Computed values

Calculations on Ca2PdH4(100) (I4/mmm) (8.8 Å slab) with vdW-DF-cx (remark: doubtful: it includes the strain energy of another functional's geometry) yield a surface energy per unit area of 1.19 J/m2.
Calculations on YHOSe(100) (P2_1/m) (10.3 Å slab) with r2SCAN yield a surface energy per unit area of 0.54 J/m2.
Calculations on KMnSb(100) (P4/nmm) (9.1 Å slab) with PBEsol (remark: not the ground state) yield a surface energy per unit area of 0.48 J/m2.
With r²SCAN+rVV10, we obtain for Co2ZnSn4(10-11) (R-3m) (7.2 Å slab) a surface energy per unit area of 1.14 J/m2.
Calculations on Ruddlesden-Popper Ba2ZrO4(100) (4.2 Å slab) with PET-OMAD-S (machine-learned potential) yield a surface energy per unit area of 0.75 J/m2.
With MACE-MPA-0 (machine-learned potential), we obtain for V4Ru3Co(110) (P4/mmm) (10.5 Å slab) a surface energy per unit area of 2.00 J/m2.
Calculations on Li4SrBi2(11-20) (R-3m) (7.2 Å slab) with r²SCAN+rVV10 yield a surface energy per unit area of 0.76 J/m2.
Calculations on CuWO4(001) (P2_1/c) (5.3 Å slab) with PBEsol (remark: not the ground state) yield a surface energy per unit area of 0.41 J/m2.